Within r2SCAN, Ba on Si's site in alpha-Si3N4 (P31c) (on the 6c site with 4 N neighbours at a mean 1.74 Å) (remark: this charge state isn't settled) is found to have a barium Bader net charge at a total defect charge of +1 of 1.45 e.

Within r2SCAN, a Ba-on-Si substitution in α-quartz silicon dioxide (remark: this charge state isn't settled) is found to have a barium Bader net charge at a total defect charge of +2 of 1.68 e, a barium Bader net charge at a total defect charge of +1 of 1.64 e and a barium Bader net charge at a total defect charge of -2 of 1.61 e.

Within r2SCAN+rVV10, Ba on B's site in h-BN (P63/mmc) is found to have a barium Bader net charge at a total defect charge of -1 of 1.41 e.

Ba on Ge's site in α-GeTe (R3m) was studied in r2SCAN+rVV10, where its barium Bader net charge at a total defect charge of 0 equals 1.32 e.

Within r2SCAN+rVV10, a top Ba atom (originally bonded to 7 F) carrying 2 acac (the surface has 2 F fewer) on (111) BaF2 surface (A = 1.48 nm² per surface cell) is found to have a Bader charge of the Ba atom of 1.70 e, a Σq_Bader over the ligands of -1.72 e, an outward movement of the Ba atom of 0.08 angstrom, a d_min(Ba–surface) of 2.54 angstrom and a number of bonds still linking the Ba atom to the surface of 5.

Ba on Mo's site in 2H-MoS2 (P63/mmc) was studied in r2SCAN+rVV10, where its barium Bader net charge at a total defect charge of +1 equals 1.25 e and its barium Bader net charge at a total defect charge of -2 equals 1.12 e.

A Ba-on-In substitution in zinc blende indium(III) arsenide (F-43m) was studied in r2SCAN+rVV10, where its barium Bader net charge at a total defect charge of +1 equals 1.33 e and its barium Bader net charge at a total defect charge of 0 equals 1.31 e.